r²SCAN ΔSCF on r²SCAN+rVV10 geometries predicts that a surface Ge atom (bonded to O and Ge, and to 2 O of the adsorbate; 1.2 Å below the adsorbate-free surface's top heavy atom) beside reacted O3 (split into O (on Ge) and O2 (on Ge)) on Ge(100)-2×1 surface saturated with H–Ge–Ge–OH dimers, all oriented the same way within a row (surface concentration Γ = 0.78 nm⁻²) (remark: a 3p hole stands in for the 3d one; other products may be lower) has an E$_{B}$(Ge 3d5/2) (adsorbate-free surface E$_{vac}$ = 0, calibrated to one experimental line) of 35.25 eV, a Ge 3d5/2 core-level shift with respect to the substrate line of 1.41 eV, an initial-state component of the Ge 3d5/2 binding energy shift with respect to the substrate line of 0.56 eV and a ΔBE_final(Ge 3d5/2) vs. substrate peak of 0.85 eV.